{"formula": "amorphous SiO2 with 4.1 OH/nm²", "case": "reaction O-H* + HfI4 → O-HfI3* + HI, 1.45 nm² cell", "xc": "r²SCAN+rVV10", "remark": "one patch of a glass that a learned potential made; the slab has a lower form", "H-I distance at the transition state (a bond that the reaction forms) [Å]": 1.80, "Hf-O distance at the transition state (a bond that the reaction forms) [Å]": 2.02, "O-H distance at the transition state (a bond that the reaction breaks) [Å]": 1.35, "Hf-I distance at the transition state (a bond that the reaction breaks) [Å]": 4.04, "lower bound on the transition state's imaginary frequency [cm-1]": 390, "zero-point correction to the transition-state energy (relative to the separated reactants) [eV]": -0.18}
{"formula": "hydroxylated α-Al2O3(0001), with 15.3 bridging OH per nm²", "case": "reaction O-H* + HfI4 → O-HfI3* + HI (first ligand exchange), 1.37 nm² cell", "xc": "r²SCAN+rVV10", "H-I distance at the transition state (a bond that the reaction forms) [Å]": 1.80, "Hf-O distance at the transition state (a bond that the reaction forms) [Å]": 1.99, "O-H distance at the transition state (a bond that the reaction breaks) [Å]": 1.47, "Hf-I distance at the transition state (a bond that the reaction breaks) [Å]": 3.87, "lower bound on the transition state's imaginary frequency [cm-1]": 568}
{"formula": "amorphous Si3N4, surface groups: 4.3 NH2/nm² + 4.3 NH/nm²", "case": "reaction N-H* + EtI → N-C2H5* + HI (EtI = iodoethane), 1.16 nm² cell", "xc": "r²SCAN+rVV10", "remark": "one patch of a glass that a learned potential made; the slab has a lower form", "H-I distance at the transition state (a bond that the reaction forms) [Å]": 2.98, "C-N distance at the transition state (a bond that the reaction forms) [Å]": 2.20, "N-H distance at the transition state (a bond that the reaction breaks) [Å]": 1.01, "C-I distance at the transition state (a bond that the reaction breaks) [Å]": 2.81, "lower bound on the transition state's imaginary frequency [cm-1]": 341, "zero-point correction to the transition-state energy (relative to the separated reactants) [eV]": 0.01}